| formula | space group | case | functional | remark | result |
|---|---|---|---|---|---|
| TaVO5 | P4/nmm | Sn substituting for V, 1 in 4 | DFT (PBEsol) | - | net μ_spin per cell 0.927 μ_B; highest spin moment of any atom 0.069 μ_B |
| HfV2O6 | C2/m | Al substituting for V, 1 in 6 | r²SCAN+rVV10 | - | net μ_spin per cell 4 μ_B; highest spin moment of any atom 0.763 μ_B |
| Sr2OPo | #129 | neutral V_O center, 32-atom simulation cell | optB88-vdW | - | net μ_spin per cell 0.000 μ_B; highest spin moment of any atom 0.000 μ_B |
| VMoO5 | P4/n | Br substituting for O (2-fold site), 1 in 20 | hybrid DFT (HSE06) | doubtful | net μ_spin per cell 3 μ_B; highest spin moment of any atom 1.481 μ_B |
| LaInF6 | Fm-3m | neutral H interstitial, 32-atom cell | DFT-LDA | - | net μ_spin per cell 1 μ_B |
| tetradymite (Bi2Te2S) | - | Si_Bi center, substituted fraction x = 1/14 | r²SCAN+D3(BJ) | - | net μ_spin per cell 1 μ_B; highest spin moment of any atom 0.274 μ_B |
| epsilon-indium monoselenide | - | Re_In center (site 1 of 2), Re doping level: 25% | SCAN+rVV10 | doubtful | net μ_spin per cell 0.361 μ_B; highest spin moment of any atom 0.293 μ_B |
| Ba2SrTeO6 | #148 | Ag_Sr center, substituted fraction x = 1/4 | MS1 | - | net μ_spin per cell 1 μ_B; highest spin moment of any atom 0.383 μ_B |